Simulation summary

* Ga3In2P2Sb3 (Cm), Vac_P^{×} center (next to 3 Ga and 1 In), 30-atom host supercell, chemical potentials taken from the elemental phases: DFT (LDA) (remark: doubtful: it includes the strain energy of another functional's geometry) formation enthalpy 2.22 eV
* Ca2Cu3ZnGe4 (P-4m2), neutral Ca-on-Cu antisite (4-fold site), 30-atom cell, from the pure elements: BEEF-vdW (remark: doubtful: it includes the strain energy of another functional's geometry) formation enthalpy 1.23 eV
* Ni8PdFeMn2 (Amm2), Vac_Ni^{×} center (site 4 of 5), 24-atom host supercell, chemical potentials taken from the elemental phases: DFT-PBEsol formation enthalpy 2.01 eV
* In2NP (P3m1), Vac_In^{×} center (site 4 of 6), 36-atom host supercell, chemical potentials taken from the elemental phases: MACE-MPA-0 (machine-learned potential) formation enthalpy 3.21 eV